Task: estimate the HISS result for a (100) slab of FeSb2O6 (ca. 9 Å thick).
Answer: magnetic moment per atom 0.44 μ_B/atom

Q: What does r²SCAN+rVV10 give for the Mn6Co5Ni(001) surface in Immm, no. 71 (12.0 Å slab)?
A: The magnetic moment per atom is 2.38 μ_B/atom.

Q: What does HSE06 give for the FePd3Au(001) surface in C2/c, no. 15 (6.7 Å slab)?
A: The magnetic moment per atom is 0.81 μ_B/atom.

Task: estimate the r²SCAN result for the MoFeRhNi(100) surface in I-4m2, no. 119 (3.6 Å slab) (remark: doubtful).
Answer: magnetic moment per atom 0.67 μ_B/atom

Q: What does r²SCAN give for the MnPt2Al(110) surface in P4/mmm, no. 123 (4.0 Å slab) (remark: not the ground state)?
A: The magnetic moment per atom is 1.15 μ_B/atom.

Task: estimate the r²SCAN+rVV10 result for NaMoF6 in Fm-3m, no. 225.
Answer: magnetic moment per atom 0.12 μ_B/atom

Task: estimate the PBEsol result for PtCoMn4 in P2_1/m, no. 11 (remark: doubtful).
Answer: magnetic moment per atom 0.06 μ_B/atom

Task: estimate the PBEsol result for La2MnRh4B4 in C2/m, no. 12.
Answer: magnetic moment per atom 0.11 μ_B/atom

Q: What does r²SCAN give for the Fe4Co3(100) surface in I4/mmm, no. 139 (7.0 Å slab)?
A: The magnetic moment per atom is 2.49 μ_B/atom.

Q: What does HSE06 give for the Fe3Co2(110) surface in P4/mmm, no. 123 (7.9 Å slab)?
A: The magnetic moment per atom is 2.51 μ_B/atom.

Q: What does MS-PBEl give for Nb2MnRu3 in P4/mmm, no. 123?
A: The magnetic moment per atom is 0.74 μ_B/atom.

Q: What does HISS give for a sheet of NbCrS5 in P21/m (2 layers)?
A: The magnetic moment per atom is 0.43 μ_B/atom.

Task: estimate the PBEsol result for the (010) surface of GdScO3 in P21/m (7.7 Å film).
Answer: magnetic moment per atom 1.40 μ_B/atom

Q: What does PBEsol give for a (10-10) slab of Co3AuSn2 (thickness: approx. 11 Å, indexing: ordered cell)?
A: The magnetic moment per atom is 0.42 μ_B/atom.

Task: estimate the PBEsol result for the CoPt2(001) surface in I4_1/amd, no. 141 (5.7 Å slab).
Answer: magnetic moment per atom 0.98 μ_B/atom

Q: What does WC give for TiAlCoCu2 in Cmcm, no. 63?
A: The magnetic moment per atom is 0.16 μ_B/atom.